* GaAl3B4CN7 [P1], middle pair: HSE06 (remark: doubtful: it includes the strain energy of another functional's geometry) E(pair) − E(isolated defects) -4.535 eV